DFT results

tungsten (110) (clean starting surface, added oxygen coverage 4.7 nm⁻²), recoil ejection of O from the surface, PKA: O with 3 O–W bonds to the surface, depth from topmost atom: 0.01 Å, E_PKA = 7.779 eV, direction: outward normal, cell: 0.85 nm², temperature: 0 K, one trajectory / r²SCAN molecular dynamics / magnetic moment within the O's atomic spheres (at 5.76 fs): 0.00 μB / magnetic moment within the O's atomic spheres (at 12.83 fs): 0.00 μB / magnetic moment within the O's atomic spheres (at 22.98 fs): 1.08 μB / magnetic moment within the O's atomic spheres (at 34.59 fs): 1.27 μB / magnetic moment within the O's atomic spheres (at 52.06 fs): 1.39 μB
amorphous SiO₂ with free OH at a surface density of 1.4 groups/nm², recoil ejection of O from the surface, PKA: O with 2 O–Si bonds to the surface, depth from topmost atom: 0.64 Å, E_PKA = 11.25 eV, direction: outward normal, cell: 1.45 nm², temperature: 0 K, one trajectory / r²SCAN molecular dynamics (remark: a learned potential made the glass) / magnetic moment within the O's atomic spheres (at 4.75 fs): 0.00 μB / magnetic moment within the O's atomic spheres (at 10.37 fs): 0.00 μB / magnetic moment within the O's atomic spheres (at 18.17 fs): 0.23 μB / magnetic moment within the O's atomic spheres (at 27.17 fs): 1.32 μB / magnetic moment within the O's atomic spheres (at 40.67 fs): 1.43 μB / magnetic moment within the O's atomic spheres (at 57.17 fs): 1.49 μB
pristine MgO(100), recoil ejection of O from the surface, kick 25° from the outward normal at a random open azimuth to the O atom, which has 5 O-Mg bonds to the surface and is outermost, 1.41 nm² cell at 0 K, one trajectory after a recoil of 13.17 eV / r²SCAN molecular dynamics / magnetic moment within the O's atomic spheres (at 43.91 fs): 1.01 μB / magnetic moment within the O's atomic spheres (at 54.09 fs): 1.08 μB / magnetic moment within the O's atomic spheres (at 64.94 fs): 1.15 μB